Computed values

Q: What does r2SCAN give for Mo3Co3Al2 (space group R32, No. 155) (at a pressure of 12 GPa)?
A: The ΔV/V0 is -4.859 %.

Q: What does r2SCAN give for Al2B3As3Sb2 (space group Imm2, No. 44) (at a pressure of 16 GPa) (remark: doubtful: the k-mesh, or the interpolation on it, may be too coarse)?
A: The ΔV/V0 is -13.40 %.

Q: What does r2SCAN give for Au2AgZn (space group P4/mmm, No. 123) (at a pressure of 12 GPa)?
A: The ΔV/V0 is -7.239 %.

Q: What does PBEsol give for TaAs (space group I4_1md, No. 109) (at a pressure of 4 GPa)?
A: The ΔV/V0 is -2.026 %.